Simulation summary

Within RPBE//r²SCAN+rVV10, the reaction H2O(g) + CH3* → OH* + CH4(g) (exchange with a surface group; the molecule's H atom bonds to the surface group's C atom, and the rest of the molecule stays on the surface) at a surface In atom on otherwise bare InN(10-10) (N-H at a neighbouring site, 1.61 nm² periodic surface cell) (remark: not checked against measurements) is found to have an energy barrier measured from the adsorbed state of 0.91 eV, a transition state energy with respect to the isolated reactants of 0.52 eV and a reverse activation barrier measured from the adsorbed final state of 1.05 eV.